Compound, Symmetry, Case, Theory, Remark, Result
AlCuSSe(11-1) slab, Cc, "outermost layer Se, subsurface Al, Se and Al, from the bulk band edges", r²SCAN, -, ionization energy 5.58 eV
Br9RbTi2, P2/c, point defect Tb(Rb), r²SCAN+rVV10 with HSE06 band edges, further charges may be stable; 4f levels left out, transition level above valence band (+2/+1) 1.24 eV; transition level below conduction band (+2/+1) 1.45 eV; transition level above valence band (+1/0) 2.25 eV; transition level below conduction band (+1/0) 0.45 eV